According to r2SCAN, the (100) orthorhombic Sb4SeTe5 surface (Imm2) (8.7 Å thick layer) has a density of states within about 0.2 eV of the Fermi energy of 0.361 states/eV per atom.
At the SevenNet-l3i5 (machine-learned potential) level, rhombohedral AgAu2RhSc4 (R-3m) shows a volume of 19.2 A^3/atom.